Calculated properties

* SiTeI (C2/m): HSE06 hybrid DFT calculated band gap 1.80 eV
* tetragonal USc2O6 (#136): r2SCAN meta-GGA calculated band gap 2.19 eV
* rhombohedral BeZnS2 (#160): HSE06 hybrid DFT calculated band gap 3.89 eV
* monoclinic KEu(SO4)2·H2O (#14): HSE06 hybrid DFT calculated band gap 2.93 eV